Relaxed structures from a DFT study of CoSi (P213); B20 structure, in tension along [100]

They can include metastable forms, forms that only their symmetry keeps from distorting, and reference structures, such as a clean host or a free molecule. Many lattices were held, and may come from another functional.

The crystal (CoSi), relaxed in r2SCAN with its tensile strain held at 1% and its other strains free:
{"group": "P2_12_12_1", "cell": {"a": 4.369, "b": 4.369, "c": 4.424}, "sites": [["Co", "4a", 0.1457, 0.1456, 0.1454], ["Si", "4a", 0.1561, 0.3436, 0.6568]]}

The crystal (CoSi), relaxed in r2SCAN with its tensile strain held at 2.5% and its other strains free:
{"group": "P2_12_12_1", "cell": {"a": 4.351, "b": 4.352, "c": 4.49}, "sites": [["Co", "4a", 0.1456, 0.3547, 0.8551], ["Si", "4a", 0.1556, 0.1562, 0.3424]]}

The crystal (CoSi), relaxed in r2SCAN with its tensile strain held at 5% and its other strains free:
{"group": "P2_12_12_1", "cell": {"a": 4.322, "b": 4.327, "c": 4.599}, "sites": [["Co", "4a", 0.1452, 0.1441, 0.1436], ["Si", "4a", 0.155, 0.3447, 0.6591]]}

The crystal (CoSi), relaxed in r2SCAN with its tensile strain held at 7.5% and its other strains free:
{"group": "P2_12_12_1", "cell": {"a": 4.295, "b": 4.305, "c": 4.709}, "sites": [["Co", "4a", 0.1443, 0.3581, 0.8582], ["Si", "4a", 0.1544, 0.1536, 0.338]]}

The crystal (CoSi), relaxed in r2SCAN with its tensile strain held at 10% and its other strains free:
{"group": "P2_12_12_1", "cell": {"a": 4.271, "b": 4.286, "c": 4.818}, "sites": [["Co", "4a", 0.1433, 0.1393, 0.1392], ["Si", "4a", 0.1541, 0.3487, 0.6653]]}

The crystal (CoSi), relaxed in r2SCAN with its tensile strain held at 12.5% and its other strains free:
{"group": "P2_12_12_1", "cell": {"a": 4.247, "b": 4.268, "c": 4.928}, "sites": [["Co", "4a", 0.1423, 0.1361, 0.136], ["Si", "4a", 0.154, 0.3516, 0.6696]]}

The crystal (CoSi), relaxed in r2SCAN with its tensile strain held at 15% and its other strains free:
{"group": "P2_12_12_1", "cell": {"a": 4.227, "b": 4.253, "c": 5.037}, "sites": [["Co", "4a", 0.1412, 0.367, 0.8676], ["Si", "4a", 0.1541, 0.1452, 0.3256]]}

The crystal (CoSi), relaxed in r2SCAN with its tensile strain held at 17.5% and its other strains free:
{"group": "P2_12_12_1", "cell": {"a": 4.208, "b": 4.237, "c": 5.147}, "sites": [["Co", "4a", 0.1404, 0.1302, 0.1294], ["Si", "4a", 0.1541, 0.3579, 0.6794]]}

The crystal (CoSi), relaxed in r2SCAN with its tensile strain held at 20% and its other strains free:
{"group": "P2_12_12_1", "cell": {"a": 4.191, "b": 4.221, "c": 5.257}, "sites": [["Co", "4a", 0.1396, 0.3715, 0.8727], ["Si", "4a", 0.1538, 0.1394, 0.3167]]}

The crystal (CoSi), relaxed in r2SCAN with its tensile strain held at 22.5% and its other strains free:
{"group": "P2_12_12_1", "cell": {"a": 4.173, "b": 4.204, "c": 5.366}, "sites": [["Co", "4a", 0.1387, 0.1273, 0.6255], ["Si", "4a", 0.1533, 0.3627, 0.1869]]}

The crystal (CoSi), relaxed in r2SCAN with its tensile strain held at 27.5% and its other strains free:
{"group": "P2_12_12_1", "cell": {"a": 4.145, "b": 4.162, "c": 5.585}, "sites": [["Co", "4a", 0.1364, 0.3727, 0.3785], ["Si", "4a", 0.1517, 0.135, 0.8057]]}

The crystal (CoSi), relaxed in r2SCAN with its tensile strain held at 30% and its other strains free:
{"group": "P2_12_12_1", "cell": {"a": 4.076, "b": 4.21, "c": 5.695}, "sites": [["Co", "4a", 0.1171, 0.8929, 0.3657], ["Si", "4a", 0.1176, 0.406, 0.5256]]}

The crystal (CoSi), relaxed in r2SCAN with its tensile strain held at 25% and its other strains free:
{"group": "P2_12_12_1", "cell": {"a": 4.158, "b": 4.184, "c": 5.476}, "sites": [["Co", "4a", 0.1376, 0.127, 0.1232], ["Si", "4a", 0.1527, 0.3642, 0.6907]]}

The crystal (CoSi), relaxed in PBEsol with its tensile strain held at 1% and its other strains free:
{"group": "P2_12_12_1", "cell": {"a": 4.376, "b": 4.376, "c": 4.431}, "sites": [["Co", "4a", 0.1457, 0.1456, 0.1454], ["Si", "4a", 0.1564, 0.3434, 0.6572]]}

The crystal (CoSi), relaxed in PBEsol with its tensile strain held at 2.5% and its other strains free:
{"group": "P2_12_12_1", "cell": {"a": 4.358, "b": 4.359, "c": 4.497}, "sites": [["Co", "4a", 0.1456, 0.1453, 0.1449], ["Si", "4a", 0.156, 0.3436, 0.6579]]}

The crystal (CoSi), relaxed in PBEsol with its tensile strain held at 5% and its other strains free:
{"group": "P2_12_12_1", "cell": {"a": 4.328, "b": 4.334, "c": 4.607}, "sites": [["Co", "4a", 0.145, 0.1435, 0.1432], ["Si", "4a", 0.1555, 0.3448, 0.66]]}

The crystal (CoSi), relaxed in PBEsol with its tensile strain held at 7.5% and its other strains free:
{"group": "P2_12_12_1", "cell": {"a": 4.3, "b": 4.312, "c": 4.717}, "sites": [["Co", "4a", 0.1444, 0.1418, 0.1413], ["Si", "4a", 0.155, 0.3464, 0.6623]]}

The crystal (CoSi), relaxed in PBEsol with its tensile strain held at 10% and its other strains free:
{"group": "P2_12_12_1", "cell": {"a": 4.274, "b": 4.292, "c": 4.826}, "sites": [["Co", "4a", 0.1435, 0.1391, 0.1387], ["Si", "4a", 0.1547, 0.349, 0.6657]]}

The crystal (CoSi), relaxed in PBEsol with its tensile strain held at 12.5% and its other strains free:
{"group": "P2_12_12_1", "cell": {"a": 4.248, "b": 4.276, "c": 4.936}, "sites": [["Co", "4a", 0.1427, 0.1362, 0.1358], ["Si", "4a", 0.1546, 0.3519, 0.6696]]}

The crystal (CoSi), relaxed in PBEsol with its tensile strain held at 15% and its other strains free:
{"group": "P2_12_12_1", "cell": {"a": 4.224, "b": 4.261, "c": 5.046}, "sites": [["Co", "4a", 0.1418, 0.1331, 0.1325], ["Si", "4a", 0.1547, 0.3551, 0.6737]]}

The crystal (CoSi), relaxed in PBEsol with its tensile strain held at 17.5% and its other strains free:
{"group": "P2_12_12_1", "cell": {"a": 4.203, "b": 4.244, "c": 5.155}, "sites": [["Co", "4a", 0.1409, 0.1313, 0.1302], ["Si", "4a", 0.1545, 0.3574, 0.6769]]}

The crystal (CoSi), relaxed in PBEsol with its tensile strain held at 20% and its other strains free:
{"group": "P2_12_12_1", "cell": {"a": 4.179, "b": 4.228, "c": 5.265}, "sites": [["Co", "4a", 0.1399, 0.1304, 0.1287], ["Si", "4a", 0.1539, 0.3591, 0.6792]]}

The crystal (CoSi), relaxed in PBEsol with its tensile strain held at 22.5% and its other strains free:
{"group": "P2_12_12_1", "cell": {"a": 4.157, "b": 4.213, "c": 5.375}, "sites": [["Co", "4a", 0.1387, 0.1294, 0.1272], ["Si", "4a", 0.1532, 0.3608, 0.6809]]}

The crystal (CoSi), relaxed in PBEsol with its tensile strain held at 27.5% and its other strains free:
{"group": "P2_12_12_1", "cell": {"a": 4.1, "b": 4.181, "c": 5.594}, "sites": [["Co", "4a", 0.1343, 0.131, 0.1262], ["Si", "4a", 0.1496, 0.3606, 0.679]]}

The crystal (CoSi), relaxed in PBEsol with its tensile strain held at 30% and its other strains free:
{"group": "P2_12_12_1", "cell": {"a": 4.059, "b": 4.164, "c": 5.704}, "sites": [["Co", "4a", 0.1305, 0.1333, 0.1277], ["Si", "4a", 0.1459, 0.3589, 0.674]]}

The crystal (CoSi), relaxed in PBEsol with its tensile strain held at 25% and its other strains free:
{"group": "P2_12_12_1", "cell": {"a": 4.13, "b": 4.198, "c": 5.484}, "sites": [["Co", "4a", 0.1366, 0.1296, 0.1264], ["Si", "4a", 0.1517, 0.3613, 0.6805]]}

The crystal (CoSi), relaxed in RPBE with its tensile strain held at 1% and its other strains free:
{"group": "P2_12_12_1", "cell": {"a": 4.443, "b": 4.443, "c": 4.5}, "sites": [["Co", "4a", 0.145, 0.1447, 0.6446], ["Si", "4a", 0.1565, 0.3434, 0.1572]]}

The crystal (CoSi), relaxed in RPBE with its tensile strain held at 2.5% and its other strains free:
{"group": "P2_12_12_1", "cell": {"a": 4.425, "b": 4.426, "c": 4.567}, "sites": [["Co", "4a", 0.1449, 0.3559, 0.8559], ["Si", "4a", 0.156, 0.1562, 0.3417]]}

The crystal (CoSi), relaxed in RPBE with its tensile strain held at 5% and its other strains free:
{"group": "P2_12_12_1", "cell": {"a": 4.394, "b": 4.399, "c": 4.678}, "sites": [["Co", "4a", 0.1445, 0.3577, 0.8576], ["Si", "4a", 0.1555, 0.1548, 0.3395]]}

The crystal (CoSi), relaxed in RPBE with its tensile strain held at 7.5% and its other strains free:
{"group": "P2_12_12_1", "cell": {"a": 4.367, "b": 4.378, "c": 4.79}, "sites": [["Co", "4a", 0.1437, 0.3603, 0.8598], ["Si", "4a", 0.1551, 0.1526, 0.3364]]}

The crystal (CoSi), relaxed in RPBE with its tensile strain held at 10% and its other strains free:
{"group": "P2_12_12_1", "cell": {"a": 4.341, "b": 4.359, "c": 4.901}, "sites": [["Co", "4a", 0.1429, 0.1368, 0.1377], ["Si", "4a", 0.1548, 0.3502, 0.6674]]}

The crystal (CoSi), relaxed in RPBE with its tensile strain held at 12.5% and its other strains free:
{"group": "P2_12_12_1", "cell": {"a": 4.316, "b": 4.341, "c": 5.012}, "sites": [["Co", "4a", 0.142, 0.1336, 0.1343], ["Si", "4a", 0.1549, 0.3533, 0.6716]]}

The crystal (CoSi), relaxed in RPBE with its tensile strain held at 15% and its other strains free:
{"group": "P2_12_12_1", "cell": {"a": 4.294, "b": 4.325, "c": 5.124}, "sites": [["Co", "4a", 0.1413, 0.1309, 0.1314], ["Si", "4a", 0.1549, 0.3563, 0.6758]]}

The crystal (CoSi), relaxed in RPBE with its tensile strain held at 17.5% and its other strains free:
{"group": "P2_12_12_1", "cell": {"a": 4.272, "b": 4.309, "c": 5.235}, "sites": [["Co", "4a", 0.1404, 0.129, 0.129], ["Si", "4a", 0.1546, 0.359, 0.6794]]}

The crystal (CoSi), relaxed in RPBE with its tensile strain held at 20% and its other strains free:
{"group": "P2_12_12_1", "cell": {"a": 4.252, "b": 4.293, "c": 5.347}, "sites": [["Co", "4a", 0.1396, 0.3724, 0.8727], ["Si", "4a", 0.1542, 0.1388, 0.3178]]}

The crystal (CoSi), relaxed in RPBE with its tensile strain held at 22.5% and its other strains free:
{"group": "P2_12_12_1", "cell": {"a": 4.23, "b": 4.276, "c": 5.458}, "sites": [["Co", "4a", 0.1387, 0.127, 0.1265], ["Si", "4a", 0.1533, 0.3628, 0.6839]]}

The crystal (CoSi), relaxed in RPBE with its tensile strain held at 27.5% and its other strains free:
{"group": "P2_12_12_1", "cell": {"a": 4.181, "b": 4.239, "c": 5.681}, "sites": [["Co", "4a", 0.1351, 0.1277, 0.6248], ["Si", "4a", 0.1503, 0.3637, 0.1848]]}

The crystal (CoSi), relaxed in RPBE with its tensile strain held at 30% and its other strains free:
{"group": "P2_12_12_1", "cell": {"a": 4.152, "b": 4.221, "c": 5.792}, "sites": [["Co", "4a", 0.1324, 0.6295, 0.6245], ["Si", "4a", 0.1479, 0.8625, 0.1834]]}

The crystal (CoSi), relaxed in RPBE with its tensile strain held at 25% and its other strains free:
{"group": "P2_12_12_1", "cell": {"a": 4.204, "b": 4.259, "c": 5.569}, "sites": [["Co", "4a", 0.1367, 0.3728, 0.8744], ["Si", "4a", 0.1517, 0.1368, 0.316]]}
